First-principles data

Hf4Zr3N8 (C2/m), Sc substituting for Zr (site 2 of 2), 1 in 6
functional: PBEsol
remark: doubtful
ΔE$_{sub}$: -0.31 eV

orthorhombic LaLuO$_{3}$ (Pnma), Y replacing Lu ($\mathrm{Y_{Lu}}$), 1 in 8
functional: r2SCAN
ΔE$_{sub}$: 0.13 eV

orthorhombic Au$_{7}$InSn$_{2}$Sb$_{2}$ (Fmmm), Ag replacing Au ($\mathrm{Ag_{Au}}$) (6-fold site), 1 in 14
functional: MS-PBEl
remark: doubtful: it includes the strain energy of another functional's geometry
ΔE$_{sub}$: 0.59 eV

triclinic In$_{5}$Al$_{2}$P$_{7}$ (P1), Ge replacing In ($\mathrm{Ge_{In}}$) (site 2 of 5), 1 in 10
functional: LDA
remark: doubtful: it includes the strain energy of another functional's geometry
ΔE$_{sub}$: 1.15 eV